Calculated properties

At the HSE level, a neutral native Mn interstitial in rhombohedral MnIn2SnO6 (R3) (40-atom simulation cell) shows an electronic DOS in a window of about ±0.4 eV centered on the Fermi energy of 0.055 states/eV per atom, a degree of spin polarisation around EF of -16.84 %, a net μ_spin per cell of 24.55 μ_B and a largest local spin magnetic moment μ_spin of 4.327 μ_B.
According to rev-vdW-DF2, Li substituting for Ti (12-fold site) in tetragonal Ti5Se4 (I4/m) (6.67% Li doping) has an electronic DOS in a window of about ±0.4 eV centered on the Fermi energy of 0.756 states/eV per atom.
According to HSEsol, CaY3Bi4 (P2/c) has an electronic DOS in a window of about ±0.4 eV centered on the Fermi energy of 0.339 states/eV per atom.
At the DFT-LDA level, cubic KReF6 (Fm-3m) shows an electronic DOS in a window of about ±0.4 eV centered on the Fermi energy of 0.531 states/eV per atom, a degree of spin polarisation around EF of 97.78 % and a largest local spin magnetic moment μ_spin of 1.440 μ_B.
According to TM, a neutral Ni vacancy (4-fold site) in AuNi5Se8 (F-43m) (28-atom cell) has an electronic DOS in a window of about ±0.4 eV centered on the Fermi energy of 0.609 states/eV per atom.
According to GGA-PBEsol, Y6PdCu5 (Cmmm) has an electronic DOS in a window of about ±0.4 eV centered on the Fermi energy of 0.687 states/eV per atom.
At the r²SCAN level, trigonal Mg4Au2Ag3 (P-3m1) shows an electronic DOS in a window of about ±0.4 eV centered on the Fermi energy of 0.257 states/eV per atom.
According to r²SCAN, Sn substituting for Si in Y4SiPTe2 (P2/m) (1 in 4) has an electronic DOS in a window of about ±0.4 eV centered on the Fermi energy of 0.277 states/eV per atom.
According to MS-PBEl, In substituting for Ga (site 1 of 3) in orthorhombic Sr2Au3Ga4Sb (C222) (substituted fraction x = 1/12) has an electronic DOS in a window of about ±0.4 eV centered on the Fermi energy of 0.374 states/eV per atom.
At the r²SCAN level, Br substituting for B (3-fold site) in orthorhombic Ti3B4 (Immm) (25% Br doping) shows an electronic DOS in a window of about ±0.4 eV centered on the Fermi energy of 0.348 states/eV per atom.
At the r²SCAN level, Pb substituting for Ti (site 3 of 3) in rhombohedral Hf2Zr2Ti3N7 (R3m) (16.7% Pb doping) shows an electronic DOS in a window of about ±0.4 eV centered on the Fermi energy of 0.310 states/eV per atom.
At the r²SCAN level, tetragonal Cu2InO4 (I4_1/a) shows an electronic DOS in a window of about ±0.4 eV centered on the Fermi energy of 0.267 states/eV per atom, a degree of spin polarisation around EF of 84.79 % and a largest local spin magnetic moment μ_spin of 0.332 μ_B.
According to r²SCAN, tetragonal V4MoAl (P4/mmm) (remark: doubtful: the average over energy may be far from the value at the Fermi level itself, and can even change the other way) has an electronic DOS in a window of about ±0.4 eV centered on the Fermi energy of 0.923 states/eV per atom.
At the GGA-PBEsol level, a neutral Zr-on-Zn antisite in Zr3PdZn2 (P4/mmm) (24-atom cell) shows an electronic DOS in a window of about ±0.4 eV centered on the Fermi energy of 0.822 states/eV per atom.
According to r²SCAN+D3(BJ), Al substituting for vanadium (site 2 of 2) in monoclinic TaV2SnS8 (P2/m) (substituted fraction x = 1/4) has an electronic DOS in a window of about ±0.4 eV centered on the Fermi energy of 0.305 states/eV per atom, a degree of spin polarisation around EF of 75.20 %, a net μ_spin per cell of 3.977 μ_B and a largest local spin magnetic moment μ_spin of 1.585 μ_B.
At the TASK level, VB (P21/m) shows an electronic DOS in a window of about ±0.4 eV centered on the Fermi energy of 0.292 states/eV per atom.
At the GGA-PBEsol level, Mg substituting for Ag in tetragonal SrScAg2 (P4/mmm) (substituted fraction x = 1/16) shows an electronic DOS in a window of about ±0.4 eV centered on the Fermi energy of 0.801 states/eV per atom.
At the r²SCAN+rVV10 level, Ir substituting for Co in rhombohedral CoPdGe4 (R-3m) (substituted fraction x = 1/4) shows an electronic DOS in a window of about ±0.4 eV centered on the Fermi energy of 0.326 states/eV per atom.
According to N12, P substituting for N (site 2 of 4) in monoclinic Zr7C3N4 (Cm) (substituted fraction x = 1/12) has an electronic DOS in a window of about ±0.4 eV centered on the Fermi energy of 0.252 states/eV per atom.
According to HSE, Ga substituting for Si (next to 1 Hf, 5 Si, 1 Ta and 3 V) in monoclinic HfTaVSi6 (P2) (substituted fraction x = 1/24) has an electronic DOS in a window of about ±0.4 eV centered on the Fermi energy of 0.222 states/eV per atom.
At the r²SCAN level, Bi substituting for Sb in tetragonal Cu3SbSe4 (I-42m) (substituted fraction x = 1/4) shows an electronic DOS in a window of about ±0.4 eV centered on the Fermi energy of 0.402 states/eV per atom.
According to TASK, Ti2Ni (Fd-3m) has an electronic DOS in a window of about ±0.4 eV centered on the Fermi energy of 1.074 states/eV per atom.
At the HSE level, a neutral Sn-on-Cd antisite (site 2 of 2) in tetragonal Cd3SnS4 (P4/mmm) (32-atom simulation cell) shows an electronic DOS in a window of about ±0.4 eV centered on the Fermi energy of 0.084 states/eV per atom.
At the TM level, Hf substituting for Sr (site 2 of 2) in trigonal Sr3TaAl2O9 (P-3m1) (substituted fraction x = 1/9) shows an electronic DOS in a window of about ±0.4 eV centered on the Fermi energy of 0.289 states/eV per atom.
According to r²SCAN, tetragonal LuTi7Co8 (I4/mmm) (closely spaced dopants) has an electronic DOS in a window of about ±0.4 eV centered on the Fermi energy of 0.561 states/eV per atom, a degree of spin polarisation around EF of 58.77 %, a net μ_spin per cell of 13.16 μ_B, a largest local spin magnetic moment μ_spin of 1.431 μ_B and a pairwise interaction energy ΔE_int (positive = repulsive) of -0.187 eV.
At the mBEEF level, C15 TaCo2 (Fd-3m) shows an electronic DOS in a window of about ±0.4 eV centered on the Fermi energy of 0.933 states/eV per atom, a degree of spin polarisation around EF of 22.08 % and a largest local spin magnetic moment μ_spin of 1.360 μ_B.
According to HSE03, Mn substituting for Zr (next to 4 Mo and 9 Zr) in tetragonal Zr5Mo (P4/mmm) (substituted fraction x = 1/20) has an electronic DOS in a window of about ±0.4 eV centered on the Fermi energy of 1.041 states/eV per atom, a degree of spin polarisation around EF of 4.72 %, a net μ_spin per cell of 0.873 μ_B and a largest local spin magnetic moment μ_spin of 4.233 μ_B.
At the GGA-PBEsol level, tetragonal La2AuSb4 (P-4m2) shows an electronic DOS in a window of about ±0.4 eV centered on the Fermi energy of 0.471 states/eV per atom.
At the rVV10 level, monoclinic NbSn2Te2S2Se2 (Cm) shows an electronic DOS in a window of about ±0.4 eV centered on the Fermi energy of 0.399 states/eV per atom and a mixing enthalpy with respect to C2/m NbSn2S4Se2 and C2/m NbSn2Te4Se2 of -8.508 meV/atom.
According to HISS, a neutral Se-on-Sn antisite (site 2 of 2) in triclinic Ta2Sn3Se10 (P-1) (30-atom simulation cell) has an electronic DOS in a window of about ±0.4 eV centered on the Fermi energy of 0.160 states/eV per atom.
At the r²SCAN level, Co substituting for Ir in HfIrCu4 (F-43m) (1 in 4) shows an electronic DOS in a window of about ±0.4 eV centered on the Fermi energy of 0.566 states/eV per atom, a degree of spin polarisation around EF of -5.48 %, a net μ_spin per cell of 1.606 μ_B and a largest local spin magnetic moment μ_spin of 1.831 μ_B.
At the r²SCAN level, YbNi2Ge2 (I4/mmm) (remark: doubtful: the average over energy may be far from the value at the Fermi level itself, and can even change the other way) shows an electronic DOS in a window of about ±0.4 eV centered on the Fermi energy of 2.583 states/eV per atom.